Computed values

compound & system & method & remark & initial-state O 1s binding-energy shift (relative to its element's mean in the defect-free film) [eV] & initial-state O 1s binding-energy shift (relative to the same atom without the defect) [eV] \\
\hline
amorphous InGaZnO4 (cooled at 3 K/ps) & O atom (bonded to 1 In, 1 Ga and 2 Zn; 3.96 Å from the defect) at interstitial H (charge -1; as H on metal; nearest metals Zn at 1.7 Å, In at 2.0 Å, Ga at 2.4 Å, Zn at 3.0 Å and Ga at 3.1 Å) & r²SCAN & not checked against measurements; a learned potential made the glass; usually not the lowest form at this charge; without the cell's charged background, about 0.2 eV higher per unit of positive charge; with the core hole its sign may differ & -0.17 & -0.16 \\